Computed values

α-cristobalite SiO2(101) surface with 4.9 single silanol groups per nm², band of the rock of CH3 bonded to Si (mixed with the symmetric Si-C stretch of CH3 bonded to Si; Si-O stretch of O bonded to C and Si; the 2nd highest in wavenumber of 3 such; 2 modes per cell) at the reacting site after the step O-H* + SiMe3(OMe) → O-SiMe2(OMe)* + CH4, simulation cell of 1.6 nm²; PBEsol (remark: not checked against measurements; the product may have lower forms); out-of-plane IR intensity per cell: 4.3 km/mol